At the GFN1-xTB (tight binding) level, monoclinic ZrS$_{3}$ (space group P2$_{1}$/m) (remark: doubtful: it relaxed to a cell whose proportions differ from the given one's by over 8%) shows a volume of 19 Å³/atom.

At the SevenNet-0 (machine-learned potential) level, cubic ScCu$_{4}$In (space group F-43m) shows a volume of 15 Å³/atom.